{"formula": "YGeAsO₆", "sg": "P3̄1c", "xc": "DFT-r2SCAN", "lattice thermal conductivity along a at 300 K by the Boltzmann equation in r2SCAN [W/(m K)]": 16.59, "lattice thermal conductivity along b at 300 K by the Boltzmann equation in r2SCAN [W/(m K)]": 16.59, "lattice thermal conductivity along c at 300 K by the Boltzmann equation in r2SCAN [W/(m K)]": 12.29, "free path beyond which half of the heat is carried at 300 K by the Boltzmann equation in r2SCAN [nm]": 43.7, "mean lattice thermal conductivity with one isotope of each element at 300 K by the Boltzmann equation in r2SCAN [W/(m K)]": 15.30, "share of the heat-carrying phonons' scattering that is by four-phonon collisions at 300 K by the Boltzmann equation in r2SCAN [%]": 3.0}